{"formula": "single gas-phase pair of neutral Be and In atoms", "case": "lowest electronic state found, relative to the separate atoms", "xc": "scalar-relativistic Hartree-Fock", "remark": "not checked against measurements", "two-body interaction energy at 1.5 Å separation [eV]": 6.946, "two-body interaction energy at 1.6 Å separation [eV]": 4.855, "two-body interaction energy at 1.8 Å separation [eV]": 2.327, "two-body interaction energy at 2 Å separation [eV]": 1.089, "two-body interaction energy at 2.2 Å separation [eV]": 0.300, "two-body interaction energy at 2.4 Å separation [eV]": -0.011}
{"formula": "clean TiN (100) facet", "case": "reaction [C4H10O3P]* + Ru(dmbd)(CO)3 → [C4H10O3P]Ru(dmbd)(CO)2* + CO (Ru(dmbd)(CO)3 = tricarbonyl(2,3-dimethylbutadiene)ruthenium) at a full inhibitor layer of butylphosphonic acid (bound by BuPO3H2 → PC4H10O3* + ½ H2; 5.6 per nm²), 1.78 nm² cell, gas at 10 Pa", "xc": "transition-state theory on rev-vdW-DF2//r²SCAN+rVV10", "remark": "not checked against measurements; from a constrained structure, not a true saddle; the final products' energy is unknown; with estimated vibrations", "log10 of the net rate per site in s⁻¹ at 150 °C, for this reaction in the absence of competing ones": -90.7, "log10 of the net rate per site in s⁻¹ at 250 °C, for this reaction in the absence of competing ones": -74.0, "log10 of the net rate per site in s⁻¹ at 350 °C, for this reaction in the absence of competing ones": -62.7}
{"formula": "reaction Ti(cyclo[CCHCHCHCH])* → Ti* + cyclo[CCHCHCHCH]* on Al-terminated γ-TiAl(110)", "xc": "rev-vdW-DF2", "remark": "this method puts whole depositions too far uphill", "reaction energy relative to isolated adsorbed species, without coadsorbate interactions [eV]": 1.76}
{"formula": "a-SiO₂ slab carrying 1.4 free OH per nm² of surface", "case": "etch step (*O)3Si(OH) + HCl(g) → (*O)3SiCl + H2O(g) (HCl replacing OH), at the Si that starts bonded to O at 1.62, O at 1.64, O at 1.64 and O at 1.66 Å, whose 1.62 Å bond breaks, 1.45 nm² cell", "xc": "HSE06-D3(BJ)//r²SCAN+rVV10 with a CCSD(T) cluster correction", "remark": "r2SCAN+rVV10 missed its lab check on barriers; one patch of a glass that a learned potential made; one site of one small amorphous model; other bonds change too; the surface is metastable, as it has a lower form", "forward barrier from the adsorbed state [eV]": 1.40, "transition-state energy relative to the separated reactants [eV]": 1.02, "reverse barrier from the adsorbed products [eV]": 1.19}
{"formula": "one W atom on free-standing monolayer InSe with one Se vacancy in the upper face", "case": "where it lands from below", "xc": "r²SCAN+rVV10", "Bader charge of W [e]": 0.99, "Hirshfeld atomic spin moment, W [Bohr magnetons]": 1.66, "net spin magnetization [Bohr magnetons]": 2, "shortest tungsten–selenium distance [Å]": 2.43, "shortest tungsten–indium distance [Å]": 2.63}
{"formula": "a-Si₃N₄ with 4.3 NH₂/nm² and 4.3 NH/nm²", "case": "reaction N-H* + Ru(tmm)(CO)3 → N-Ru(CO)3(tmm·H)* (Ru(tmm)(CO)3 = tricarbonyl(trimethylenemethane)ruthenium) at a full inhibitor layer of acetylacetone (enol) (bound by Hacac + NH2* → C5H7O2* + NH3; 3.4 per nm²), 1.16 nm² cell, gas at 10 Pa", "xc": "transition-state theory on r²SCAN+rVV10", "remark": "not checked against measurements; from a constrained structure, not a true saddle; its edge-sharing tetrahedra may be unusually reactive; one patch of a glass that a learned potential made; the slab has a lower form; with estimated vibrations", "log10 of the frequency factor for reaction of the adsorbed molecule in s⁻¹ at 250 °C": 13.2, "log10 k_fwd (k_fwd in s⁻¹, adsorbed reactant) at 250 °C": -24.5}
{"formula": "gaseous MoCp2F2", "case": "name: bis(cyclopentadienyl)difluoromolybdenum", "xc": "ωB97M-V without VV10//ωB97X-D3(BJ)", "molecular dipole moment [D]": 5.36}
{"formula": "amorphous HfO2 on amorphous SiO2", "case": "Hf atom (bonded to 6 O at 2.06 to 2.29 Å; 0.0 Å from the defect's centre; 2.0 Å into the amorphous HfO2 from the interface) at a regular Hf atom (as a self-trapping site) (charge -1; spin moment 1 μB; 2.0 Å into the amorphous HfO2 from the interface) in a stack", "xc": "HSE06 ΔSCF", "remark": "atoms' shifts narrowly missed their lab check; one small model of the interface; the mean of any spin-split line; includes a wider rearrangement of the stack; the frozen core made Hf's shifts 21% too large in test molecules", "change in the same atom's Hf 4f binding energy on introducing the defect [eV]": -1.26}
{"formula": "bare Pnma-NiSi(010) (shortest cell edge along b)", "case": "intact adsorbed trisilylamine, coverage 0.89 per nm²", "xc": "r²SCAN on r²SCAN+rVV10 geometries", "remark": "the thin slab distorts; the surface is metastable, as it has a lower form; partly dissociated, with a bond stretched by over 18%; at best metastable, as a reacted form is lower", "post-adsorption work function φ [eV]": 4.16}
{"formula": "a-InGaZnO₄ (cooling rate 3 K/ps)", "case": "Ga atom (bonded to 5 O and 1 H; to 5 O without the defect; 2.03 Å from the defect) at interstitial H (charge -1; as H on metal; nearest metals Zn at 1.8 Å, Zn at 2.0 Å, Ga at 2.0 Å, Ga at 2.8 Å and Zn at 3.1 Å)", "xc": "LAK on r²SCAN geometries", "remark": "such values missed their lab check; a learned potential made the glass; usually not the lowest form at this charge", "C_Q(⁷¹Ga) [MHz]": 13.3}
{"formula": "otherwise hydrogen-terminated Ge(110) surface", "case": "reaction SiH2Cl* + H* → SiH2* + HCl(g) (elimination from an adsorbed fragment; the group's Cl leaves with the other site's H) at two bonded surface atoms (Ge-SiH2Cl and Ge-H), 1.36 nm² cell", "xc": "rev-vdW-DF2//r²SCAN+rVV10", "remark": "not checked against measurements; other bonds change too", "reverse barrier from the adsorbed products [eV]": 0.15, "energetic span of the reaction path, desorption included (largest rise from any state to a later one) [eV]": 1.97}
{"formula": "(Al, Li) co-doped rutile TiO₂ (1 Ti-site Al and 1 interstitial Li in 8 f.u.)", "case": "lowest arrangement found, stress-free, space group P1, the ideal rutile cell's axes a ≤ b, single domain at 0 K and fixed strain", "xc": "LDA", "remark": "the same calculation in r2SCAN+rVV10 missed its lab check; the cell is polar, so this may be a frozen ferroelectric's response; undoped rutile TiO2 comes out much too soft", "large-signal permittivity along c over ±1 MV/cm": 106, "polarization change ΔP from 0 to 1 MV/cm along the stiffer of the ±c directions [μC/cm²]": 8.83, "energy-storage density W at E = 1 MV/cm (E ∥ c, stiffer polarity) [J/cm³]": 4.29, "induced polarization P_ind at E = 1 MV/cm (along c, softer polarity) [μC/cm²]": 9.72, "c-axis energy storage density (ESD) at 1 MV/cm for the softer polarity [J/cm³]": 4.89}
{"formula": "gaseous HfF4(NCMe)", "case": "name: (acetonitrile)tetrafluorohafnium", "xc": "ωB97M-V//ωB97X-D3(BJ)", "energy change of the cation on relaxation from the neutral geometry (with rearrangement) [eV]": -2.22}
{"formula": "P in place of one Mo atom 1.2 Å below the Si-terminated hexagonal MoSi2(10-11) surface", "case": "P relaxes off the site", "xc": "BEEF-vdW on rescaled rev-vdW-DF2 geometries", "remark": "the same calculation in rev-vdW-DF2 missed its lab check on pure metals; a host atom moved far off its site", "substitution energy of P for Mo (P referenced to gas-phase PH₃ minus 3/2 H₂, Mo to solid Mo) [eV]": 1.55, "energy of the impurity at this site relative to the same kind of site 4.6 Å deep (negative means more stable here) [eV]": -2.65}
{"formula": "free-standing (101) slab of tetragonal (P42/nmc) HfO₂ with 2 cation layers", "case": "indexed on a 3.6 × 3.6 × 5.2 Å cell, bare", "xc": "r²SCAN+rVV10", "remark": "not checked against measurements", "ECN of cation layer 1 from each surface, averaged over the two sides": 6.5}
{"formula": "orthorhombic Rh₂Sb", "sg": "Pnma", "case": "r2SCAN structure, axes b < a < c", "xc": "r²SCAN", "areal ballistic conductance for transport normal to the (001) plane [×10¹⁵ S/m²]": 0.372, "areal ballistic conductance for transport normal to the (100) plane [×10¹⁵ S/m²]": 0.278, "areal ballistic conductance for transport normal to the (010) plane [×10¹⁵ S/m²]": 0.338, "areal ballistic conductance for transport normal to the (110) plane [×10¹⁵ S/m²]": 0.328, "areal ballistic conductance for transport normal to the (101) plane [×10¹⁵ S/m²]": 0.338, "areal ballistic conductance for transport normal to the (011) plane [×10¹⁵ S/m²]": 0.357}